According to r2SCAN-L, Mg2Cd2Zn2TeSe5 (Pm) (remark: doubtful: it includes the strain energy of another functional's geometry) has an energy of mixing from MgCdZnTe3 and MgCdZnSe3 in the R3m structure of 28.87 meV/atom.